Computed values

Formula, Space group, Case, Method, Remark, Result
BaPd2Sb2Zr(11-20) slab, "P-3m1, No. 164", 9.1 Å film, r²SCAN, -, electron affinity χ 3.50 eV
BrHOSr(11-20) slab, "P63mc, No. 186", 8.3 Å film, HSE, -, computed energy gap 5.46 eV
Ag2Al9Ti, "P4/mmm, No. 123", "Ga-on-Al substitution (GaAl) (site 4 of 4), 11.1% Ga", GGA-PBEsol, -, density of states within about 0.4 eV of the Fermi energy 0.418 states/eV per atom
Bi2GeS4, "R-3m, No. 166", "2D slab, 1 layer", r²SCAN+rVV10, -, E_vac − E_VBM 6.24 eV
AsFrSe3(100) slab, "P21, No. 4", 19.8 Å film, GGA-PBEsol, -, E_vac − E_VBM 3.92 eV
Al8Cu4Zr, "C2/m, No. 12", "Cd-on-Al substitution (CdAl) (12-fold site), 1 in 16", r²SCAN+D3(BJ), doubtful: it includes the strain energy of another functional's geometry, energy of substitution 0.64 eV
EuRh2Ge2, I4/mmm, -, r²SCAN, -, volume 18.3 Å³ per atom
Nb4VGa3, I4/mcm, "(101) surface, 11.1 Å film", r²SCAN+SOC, doubtful: it includes the strain energy of another functional's geometry, surface energy 2.34 J/m²
Au3La2RhZn4, "P-4m2, No. 115", "neutral Rh-on-Au antisite (RhAu) (5-fold site), 30-atom cell", r²SCAN+SOC, -, density of states within about 0.4 eV of the Fermi energy 0.555 states/eV per atom
Ge2LaNi4(101) slab, "I4/mcm, No. 140", 7.8 Å film, r²SCAN, -, vacuum work function 3.59 eV
Cu2GeMnSe4, "I-42m, No. 121", -, r²SCAN, -, density of states within about 0.4 eV of the Fermi energy 0.078 states/eV per atom; spin polarization around the Fermi energy 25.21 %; max. atomic spin moment m_s 4.406 μB
Cu2Ni7, "P-62m, No. 189", -, r²SCAN, -, transverse wave speed c_T in a polycrystalline solid 2.703 km/s; θ_D^el 408.9 K
Ba2CaO6Pd3, "Fmmm, No. 69", "Sr-on-Ba substitution (SrBa) (8-fold site), 25% Sr", r²SCAN, -, computed widest gap in the density of states around E_F 1.677 eV; computed energy of the lowest unoccupied state relative to the highest occupied state 1.677 eV
AsPRh, "P21, No. 4", -, GGA-PBEsol, -, computed energy gap 0.52 eV
LaMgSb2, "P4/nmm, No. 129", "neutral Sb vacancy (VSb) (8-fold site), 64-atom cell, from the pure elements", GGA-PBEsol, -, formation energy 1.52 eV
Mg4HfZrFe2Rh8, I4/mmm, -, SOGGA, doubtful: it includes the strain energy of another functional's geometry, formation energy per atom -0.49 eV atom⁻¹
potassium chromite, "P63/mmc, No. 194", -, PBEsol+DMFT, not the ground state, largest screened d-shell local moment in the paramagnetic phase 2.943 μB; largest instantaneous d-electron local moment 3.078 μB
Al3In2RhY3(10-10) slab, "P-62m, No. 189", 18.5 Å film, HSE, -, computed energy gap 0.00 eV
GeIrPt, "F-43m, No. 216", "neutral Pt self-interstitial (Pt_i), 24-atom cell, from the pure elements", DFT-LDA, -, formation energy 2.13 eV
ZnCuMo2O8, P-1, -, HSE, -, magnetic moment 0.08 μ_B/atom
CsKSb3, "Fmmm, No. 69", "neutral Sb self-interstitial (Sb_i), 30-atom cell, from the pure elements", GGA-PBEsol, -, formation energy 0.81 eV
BiIn2P, "I-42d, No. 122", -, r²SCAN+SOC, -, volume 31.5 Å³ per atom
K2O6RuTa, "Fm-3m, No. 225", "Nb-on-Ta substitution (NbTa), 1 in 4", r²SCAN, not the ground state; doubtful, energy of substitution 0.54 eV
CaO4Sr3, "Pm-3m, No. 221", -, rSCAN, -, electron band mass 0.53 m_0